antiperovskite Co3CuN(110) surface, terminated by half a plane of Co over CoCuN; r2SCAN meta-GGA; Δz of surface Co (positive away from the slab center) -0.15 angstrom
orthorhombic BiFeO3(100) surface, terminated by 2 O over Bi; r2SCAN+U; Δz of surface O (positive away from the slab center) -0.20 angstrom
Mn2CoSn3(110) surface (space group Cmmm), terminated by half a plane of MnSn over Sn; r2SCAN meta-GGA; Δz of surface Sn (positive away from the slab center) -0.04 angstrom; Δz of surface Mn (positive away from the slab center) -0.11 angstrom
K6Na3AlSb4(10-10) surface (space group P6_3/mmc), terminated by 2 Sb over 2 K; r2SCAN+rVV10; Δz of surface Sb (positive away from the slab center) -0.19 angstrom
Hg2Cd3SeS4 (space group I-4m2), (100) surface, ending in Hg2Cd3SeS4 over Hg2Cd3SeS4; r2SCAN+rVV10; Δz of surface Hg (positive away from the slab center) -0.52 angstrom; Δz of surface Cd (positive away from the slab center) -0.50 angstrom; Δz of surface Se (positive away from the slab center) 0.35 angstrom; Δz of surface S (positive away from the slab center) 0.14 angstrom
MnSc2O4(111) surface (space group Fd-3m), terminated by half a plane of Sc over Mn; r2SCAN+U; Δz of surface Sc (positive away from the slab center) -0.14 angstrom
Zn2Mo3O8 (space group P63mc), (11-20) surface, ending in O over half a plane of O and Mo; r2SCAN+U; Δz of surface O (positive away from the slab center) 0.00 angstrom
HfNb5C4(001) surface (space group C2/m), terminated by half a plane of Nb over Nb and C; r2SCAN meta-GGA; Δz of surface Nb (positive away from the slab center) -0.20 angstrom
KAuS5 (space group Ibam), (010) surface, ending in half a plane of K over AuS2; r2SCAN meta-GGA; Δz of surface K (positive away from the slab center) -0.66 angstrom
Gd2US5 (space group Pnma), (110) surface, ending in S over 2 S; r2SCAN meta-GGA; Δz of surface S (positive away from the slab center) -0.17 angstrom
YBiO3(001) surface (space group Pnma), terminated by 2 O over O; r2SCAN meta-GGA; Δz of surface O (positive away from the slab center) -0.14 angstrom
beta-Zr2N2S(10-12) surface, terminated by Zr over N; r2SCAN meta-GGA; Δz of surface Zr (positive away from the slab center) -0.23 angstrom
SrMg2NiF8(010) surface (space group Cmmm), terminated by F over F and SrMg2NiF4; r2SCAN+U; Δz of surface F (positive away from the slab center) -0.19 angstrom
MgSe(11-20) surface (space group R3m), terminated by MgSe over MgSe; r2SCAN+rVV10; Δz of surface Mg (positive away from the slab center) -0.40 angstrom; Δz of surface Se (positive away from the slab center) 0.15 angstrom
SrNb8O14 (space group Pbam), (100) surface, ending in 3 O (out of 4 O) over O (out of 4 O), 4 Nb, SrO6, 4 Nb, 4 O and 4 O; r2SCAN meta-GGA; Δz of surface O (positive away from the slab center) -0.17 angstrom
LiGe2N3(100) surface (space group Cmc2_1), terminated by N over Ge; r2SCAN meta-GGA; Δz of surface N (positive away from the slab center) 0.02 angstrom